First-principles data

According to PBEsol, Mn at a Σ = 13 (510)[001] symmetric tilt GB in face-centred cubic Cu (1 solute atom per 0.98 nm²) (remark: the same calculation in r2SCAN missed its lab check) has a segregation energy from a substitutional site in bulk Cu (negative if bound) (most stable site) of -0.41 eV.